{"formula": "K2NaAuO", "sg": "P4/mmm", "xc": "SevenNet-l3i5+D3(BJ) (machine-learned potential)", "average volume per atom [Å³ per atom]": 24.8}